Calculated properties

With vdW-DF-C09, we obtain for the NiIrSi2(1 0 0) surface [Pmn21] (3.5 Å film) a vacuum work function of 4.6 eV. With DFT-PBE, we obtain for the In3P2As(11-20) surface [P3m1] (8.4 Å film) an electron affinity of 4.0 eV. Calculations on a Ga substitutional on Sn in CdSnSeTe [R3m] (1 in 7) with DFT (LDA) (remark: doubtful) yield a near-Fermi-level density of states (DOS, window half-width ≈ 0.4 eV) of 0.231 states/eV per atom. With DFT-PBE, we obtain for zinc silicon nitride [P3m1] a bulk modulus B of 167 GPa. Calculations on In3PAs2 [I-4m2] with PET-OMat-S (machine-learned potential) yield a G_VRH of 27.90 GPa, a modulus of elasticity (Hill average) of 70.86 GPa, an elastic tensor component C11 of 94.66 GPa, an elastic tensor component C12 of 20.33 GPa, an elastic tensor component C13 of 39.09 GPa and an elastic tensor component C33 of 75.79 GPa. With SevenNet-0 (machine-learned potential), we obtain for Cu3Co [Pm-3m] (remark: without LO-TO splitting) a highest Γ-point phonon frequency of 222 cm⁻¹. Calculations on ordered Ge0.75Si0.25 [P3m1] with DFT-PBE yield an a-axis lattice constant of 4.008 angstrom and a cell parameter along the c axis of 19.81 angstrom. Calculations on MnZrSrBaO6 [Pmmm] with PET-OMat-S (machine-learned potential) (remark: not the ground state; doubtful: the cell and its end members may not have kept one structure) yield a mixing enthalpy with respect to P4/mmm Sr2ZrMnO6 and P4/mmm Ba2ZrMnO6 of 3.835 meV/atom.